Compound; Case; Method; Remark; Result
N in place of O at the 180° domain wall on (010) in polar orthorhombic (Pca21) HfO2; with the tetragonal pattern reversed and the polar layers in register, which is locally Pbca, charge -1, defect at (0.25, 0.25, 0.25) of the non-polar parent's cell, 4-fold O site, one defect per 53 Å² of wall, wall moving with oxygen staying in its cation tetrahedron; PBEsol on r²SCAN+rVV10 geometries; "not checked against measurements; uncorrected for its images' field, which can attract the wall"; "E_a for the wall step through the defect, easier direction 2.100 eV; energy barrier for the domain wall to step through the defect in the harder direction 2.107 eV; maximum cumulative energy rise as the domain wall passes the defect, easier direction 2.103 eV; overall DW propagation barrier across the defect site (harder direction) 2.107 eV"
Sc_Al substitutional defect at the 180° DW on (21-30) in wz-AlN; IDB* domain wall, kink-to-kink distance 2½ cells, step carried by the kinks already present, charge state q = 0, planar defect density of 1 per 82 Å² of wall; HSE06 on r²SCAN+rVV10 geometries; not checked against measurements; "E_a for the wall step through the defect, easier direction 0.838 eV; energy barrier for the domain wall to step through the defect in the harder direction 0.850 eV; maximum cumulative energy rise as the domain wall passes the defect, easier direction 1.093 eV; overall DW propagation barrier across the defect site (harder direction) 1.158 eV; barrier to domain-wall motion in the defect-free reference, same wall area 1.011 eV"
La in place of Hf at the 180° domain wall on (010) in polar orthorhombic (Pca21) HfO2; with the tetragonal pattern kept and the polar layers in register, charge -1, defect at (0, 0, 0) of the non-polar parent's cell, one defect per 106 Å² of wall, wall moving with oxygen staying in its cation tetrahedron; r²SCAN on r²SCAN+rVV10 geometries; "not checked against measurements; uncorrected for its images' field, which can attract the wall"; "E_a for the wall step through the defect, easier direction 0.199 eV; energy barrier for the domain wall to step through the defect in the harder direction 0.616 eV; maximum cumulative energy rise as the domain wall passes the defect, easier direction 0.786 eV; overall DW propagation barrier across the defect site (harder direction) 0.934 eV"
Al substituting for Hf at the 180° domain wall on (110) in ferroelectric orthorhombic (Pca2_1) Hf0.5Zr0.5O2; with the tetragonal pattern reversed and the polar layers in register, cations ordered in planes that alternate along c, charge -1, defect at (0, 0, 0) of the non-polar parent's cell, one defect per 74 Å² of wall, wall moving with oxygen crossing the cation plane; PBEsol on r²SCAN+rVV10 geometries; "not checked against measurements; depends on the cell's width; uncorrected for its images' field, which can attract the wall"; "E_a for the wall step through the defect, easier direction 0.219 eV; energy barrier for the domain wall to step through the defect in the harder direction 0.359 eV; maximum cumulative energy rise as the domain wall passes the defect, easier direction 0.359 eV; overall DW propagation barrier across the defect site (harder direction) 0.410 eV"
Si in place of Ga at the 180° domain wall on (21-30) in wurtzite GaN; an IDB* with a kink every 2½ cells, whose step moves those kinks, charge +1, one defect per 87 Å² of wall; r²SCAN+rVV10; "not checked against measurements; uncorrected for its images' field, which can attract the wall"; "E_a for the wall step through the defect, easier direction 1.677 eV; energy barrier for the domain wall to step through the defect in the harder direction 1.678 eV; maximum cumulative energy rise as the domain wall passes the defect, easier direction 1.677 eV; overall DW propagation barrier across the defect site (harder direction) 1.736 eV"
a vacancy of O at the 180° domain wall on (100) in tetragonal PbTiO3; with a and b clamped to SrTiO3, charge +2, defect at (0.5, 0.5, 0) of the non-polar parent's cell, one defect per 145 Å² of wall, wall moving held flat; LDA on r²SCAN+rVV10 geometries; "not checked against measurements; uncorrected for its images' field, which can attract the wall; may not be converged with the cell's length"; "E_a for the wall step through the defect, easier direction 0.533 eV; energy barrier for the domain wall to step through the defect in the harder direction 0.535 eV; maximum cumulative energy rise as the domain wall passes the defect, easier direction 1.173 eV; overall DW propagation barrier across the defect site (harder direction) 1.173 eV"
a vacancy of N at the 180° domain wall on (21-30) in wurtzite AlN; an IDB* with a kink every 2½ cells, whose step moves those kinks, at +2% biaxial strain across the polar axis, charge +1, one defect per 82 Å² of wall; r²SCAN+rVV10; "not checked against measurements; uncorrected for its images' field, which can attract the wall"; "E_a for the wall step through the defect, easier direction 0.514 eV; energy barrier for the domain wall to step through the defect in the harder direction 0.515 eV; maximum cumulative energy rise as the domain wall passes the defect, easier direction 1.027 eV; overall DW propagation barrier across the defect site (harder direction) 1.055 eV"
a proton bound to O at the 180° domain wall on (11-20) in R3c LiTaO3; the Y wall, charge +1, defect at (0.625, 0.875, 0.25) of the non-polar parent's rhombohedral cell, one defect per 81 Å² of wall; r²SCAN on r²SCAN+rVV10 geometries; "not checked against measurements; the defect changes its form as the wall passes; uncorrected for its images' field, which can attract the wall"; "E_a for the wall step through the defect, easier direction 0.082 eV; energy barrier for the domain wall to step through the defect in the harder direction 0.123 eV; maximum cumulative energy rise as the domain wall passes the defect, easier direction 0.524 eV; overall DW propagation barrier across the defect site (harder direction) 0.575 eV"